DFT results

| formula | space group | case | theory | remark | result | measured |
|---|---|---|---|---|---|---|
| β-tellurium dioxide | No. 61 | - | r2SCAN | doubtful: it includes the strain energy of another functional's geometry | enthalpy of formation -1.11 eV/atom | formation enthalpy -323 kJ/mol (orthorhombic) |
| thenardite (Na2SO4) | Fddd | - | HSE06@PBE | - | computed Eg^dir 7.043 eV | - |
| trigonal ordered Ga₀.₅Al₀.₅N | No. 156 | (11-20) surface plane, thickness t = 6.3 Å | PBE | - | E_vac − E_VBM 5.85 eV | - |
| rhombohedral ordered AlP₀.₅As₀.₅ | No. 160 | (11-20) surface plane, thickness t = 9.9 Å | r2SCAN | - | computed electronic band gap 1.21 eV | - |
| tetragonal ordered Cd₀.₂₅Hg₀.₇₅Se | No. 111 | substitutional gallium on the mercury site (site 2 of 2), (001)-oriented, in-plane biaxial strain of -0.5%, 1 of 12 sites doped | PBEsol | - | unit-cell edge length a 6.102 Å; unit-cell edge length c 6.153 Å; ⟨dNN⟩ (dopant site, 4-fold coordination) 2.460 Å; change in average atomic volume -0.402 % | - |
| diamond-cubic Ge | Fd-3m | (001) surface, 8.6 Å film, hydrogen-capped | PBEsol | - | computed Eg^dir 1.121 eV | - |
| trigonal AlGa₂P₃ | No. 156 | (11-20) surface plane, thickness t = 7.8 Å | PBEsol | doubtful: it includes the strain energy of another functional's geometry | surface formation energy 0.90 J/m² | - |
| tetragonal bismuth oxide iodide | No. 129 | freestanding sheet, 2-layer slab | LDA | - | electron effective mass 0.18 m₀ | - |
| orthorhombic indium monosulfide | - | (001) surface plane, thickness t = 5.9 Å | PBEsol | - | CBM depth below vacuum 4.77 eV | - |
| cubic MgLu₂S₄ | No. 227 | - | PBEsol | - | calculated density 5.212 g/cc; mean nearest-neighbor separation 2.518 Å; unit-cell edge length a 10.86 Å; mean interatomic distance between magnesium and its 4 nearest neighbouring atoms 2.465 Å | a = 10.95 Å (spinel) |
| InGa2Al3N6 | Cm | neutral Al vacancy (site 1 of 3), 36-atom cell, from the pure elements | PET-OMat-S+D3(BJ) (machine-learned potential) | - | energy of formation 9.59 eV | - |
| boron nitride | - | film with its surfaces parallel to the (110) planes, approximately 8 Å thick | PBE0@PBE | - | computed Eg^dir 5.341 eV | - |